Q: What does PBE+D3 give for Ge1 O8 Si3 (P2/m)?
A: The computed direct gap E_g,dir is 3.526 eV.

Task: estimate the r²SCAN0 result for O6 Pb2 Sn1 Ti1 (I4/m).
Answer: computed E_gap 4.66 eV

Q: What does r2SCAN meta-GGA give for Hf1 O8 Ti1 Zr2 (I-42m) (+2.25% biaxial strain parallel to (001)) (remark: without LO-TO splitting)?
A: The ω_max(Γ) is 721 cm^-1.

Task: estimate the GGA-PBE result for Ga1 N4 Y3 (P3m1) (at p = 8 GPa).
Answer: computed direct gap E_g,dir 0.867 eV

Q: What does rev-vdW-DF2 give for W2Mo2Se5Te3 (P3m1) (-3% uniaxial strain along [11-20]) (remark: doubtful: the gap is so narrow that the bands may be inverted)?
A: The effective mass of electrons is 0.63 m_e.

Task: estimate the PBE+U result for Cd4 Co1 O5 (C2/m).
Answer: unit cell dimension a 5.714 Å, lattice parameter b 3.315 Å, c lattice constant 13.72 Å and conventional unit cell angle β 98.00 degrees

Task: estimate the PET-OMat-S (machine-learned potential) result for VNBr (Cmmm).
Answer: minimum optical phonon frequency ω_min at the Γ point (imaginary modes negative) -455.0 cm^-1

Task: estimate the r2SCAN meta-GGA result for Mg5 S6 Zn1 (C2/m) (+2% strain along the [100] axis, no transverse cell relaxation).
Answer: computed direct gap E_g,dir 2.621 eV

Task: estimate the GGA-PBE result for TiNbN2 (P4/mmm) (-1.6% biaxial strain in the (001) plane).
Answer: mean density of states in a window of roughly ±0.2 eV centred on E_F 0.446 states/eV per atom and mean magnitude of the group velocity on the Fermi surface 7.897 10⁵ m/s

Task: estimate the HSE06 hybrid DFT result for a 2D form of S1 Se1 V1.
Answer: magnetic moment per atom 0.33 Bohr magnetons per atom

Task: estimate the MACE-MPA-0 (machine-learned potential) result for Si1 Sn1 (Pmma) (-1% biaxial strain parallel to (010)).
Answer: E(ε) − E(0) 1.291 meV/atom and average in-plane stress (tensile positive) -0.783 GPa

Task: estimate the GGA-PBEsol result for Fe5Pt (P-3m1) (remark: doubtful: it includes the strain energy of another functional's geometry).
Answer: ΔH_f 0.12 eV per atom

Q: What does GGA-PBEsol give for Al2 Ga3 N6 Sc1 (P3m1) (at p = 2 GPa)?
A: The V/N is 11.4 Å3/atom.

Task: estimate the GGA-PBEsol result for Al1 In1 N2 (P3m1) (at p = 6 GPa).
Answer: V/N 12.5 Å3/atom

Task: estimate the rev-vdW-DF2 result for O2 Pb1 Sn1 (P4mm) (+1.5% strain along the [110] axis, no transverse cell relaxation) (remark: doubtful).
Answer: directionally averaged hole effective mass (harmonic mean) 1.923 m_e

Task: estimate the GLLB-SC result for 2H-SnS2 (P-3m1) (+1.6% biaxial strain in the (0001) plane).
Answer: computed direct gap E_g,dir 2.358 eV
Measurements on unstrained SnS2 (CdI2 type, P-3m1) find a smallest direct gap of 2.88 eV (single crystal, forbidden direct transitions, optical absorption).

Task: estimate the GGA-PBE result for Nb1 O8 Zr3 (P-4m2) (remark: doubtful).
Answer: mean density of states in a window of roughly ±0.4 eV centred on E_F 0.252 states/eV per atom

Task: estimate the GFN1-xTB (tight binding) result for Ge1 Si1 (P3m1).
Answer: minimum optical phonon frequency ω_min at the Γ point (imaginary modes negative) 57.04 cm^-1

Q: What does SevenNet-0 (machine-learned potential) give for Cu7 Hg1 S6 Te2 (P3m1)?
A: The V/N is 20.3 Å3/atom.

Task: estimate the GGA-PBEsol result for SnGe3S4 (C2/m) (-1% biaxial strain in the (001) plane).
Answer: V/N 19.9 Å3/atom

Q: What does LAK give for Mg2VO4 (Fd-3m) (spins ferromagnetic)?
A: The DOS spin polarization near E_F is 100 % and the largest single-site spin moment (m_max) is 1.039 μB.

Q: What does GGA-PBEsol give for hexagonal pentaniobium trisilicide?
A: The mean density of states in a window of roughly ±0.4 eV centred on E_F is 0.705 states/eV per atom.

Q: What does GGA-PBEsol give for zinc-blende AlAs (F-43m) (+2.25% shear strain between [110] and [001])?
A: The ⟨d_NN⟩ is 2.450 Å, the minimum first-shell distance around As is 2.450 Å and the longest center-to-vertex distance in the As coordination polyhedron is 2.471 Å.

Q: What does r2SCAN meta-GGA give for WMo3N4 (P63mc) (+1% biaxial strain in the (0001) plane)?
A: The unit cell dimension a is 5.785 Å, the c lattice constant is 5.630 Å, the crystallographic density D_x is 10.74 g cm⁻³, the ⟨d_NN⟩ is 2.144 Å, the minimum first-shell distance around Mo is 2.172 Å and the longest center-to-vertex distance in the Mo coordination polyhedron is 2.230 Å.